{"formula": "V_O near the a-Al₂O₃/a-In₃GaZn₂O₈ interface", "case": "d_int = 0.4 Å (in a-Al₂O₃, from interface #2)", "xc": "HISS", "remark": "one site in one model; one charge is only metastable; a nearby site is lower; a lower state of another sort isn't counted; includes a wider rearrangement of the stack; a lower structure may be missing; the same calculation in HSE06 missed its lab check", "+2/+1 trap level above the valence band edge of amorphous In₃GaZn₂O₈ [eV]": 4.00, "+2/0 trap level above the valence band edge of amorphous In₃GaZn₂O₈ [eV]": 3.28}
{"formula": "missing O atom with H added, near the boundary of amorphous HfO₂ on amorphous In₃GaZn₂O₈", "case": "d_int = 1.2 Å (in a-In₃GaZn₂O₈, from interface #1)", "xc": "DFT (r2SCAN)", "remark": "one site in one model; the glass itself may hold the carrier; the passivant doesn't stay bonded at the defect; a nearby site is lower; a lower state of another sort isn't counted; includes a wider rearrangement of the stack; its depth differs with its charge; the same calculation in HSE06 missed its lab check", "+3/+2 trap level above the valence band edge of amorphous In₃GaZn₂O₈ [eV]": 0.37}